DFT results

With r²SCAN, we obtain for oxygen vacancy near the a-HfO₂/a-InGaZnO₄ interface (1.1 Å into the amorphous HfO2 from interface 1, total charge +1, reaction: H in the O vacancy → the vacancy + H on a nearby anion) (remark: one path at one site in one model; may include a change elsewhere in the stack; only H's modes are counted; not checked against measurements) a zero-point energy contribution to the forward reaction barrier for hydrogen (¹H) of -0.049 eV, a zero-point vibrational energy (ZPVE) correction to the forward barrier height, deuterium case of -0.034 eV, a ΔZPE of the reverse barrier with hydrogen of -0.162 eV, a change in reverse barrier height due to zero-point energy, D case of -0.115 eV, a ZPE correction to ΔE_rxn with ordinary hydrogen (protium) of 0.113 eV and a zero-point energy contribution to ΔE of reaction, with deuterium of 0.080 eV. With ωB97M-V//ωB97X-D3(BJ), we obtain for the loss of Cl⁻ from Sb(CF₃)Cl₂ on gas-phase electron attachment to leave neutral Sb(CF₃)Cl (remark: not checked against measurements) a minimum energy thermochemically required for the reaction at 0 K of -0.26 eV. Calculations on the Al(CH₃)₂Cl* + TiF₄* → Al(CH₃)₂ClF* + TiF₃* step on the (110) surface of Al₃Ti with Al termination with harmonic transition-state theory on rev-vdW-DF2 (remark: this method missed its lab check on barriers; only an estimate, as no saddle converged) yield a log10 of the reverse reaction rate per site in s⁻¹ at unit coverages and 300 °C of 4.6. Calculations on an O atom (bonded to 3 In and 1 Ga at 1.80 to 2.38 Å) in a-InGaZnO₄ model prepared by cooling at 3 K/ps (defect-free, melt-quenched sample 3) with HSE06 on r2SCAN geometries (remark: such values missed their lab check; a learned potential made the glass) yield a ¹⁷O quadrupolar coupling constant C_Q of -3.38 MHz.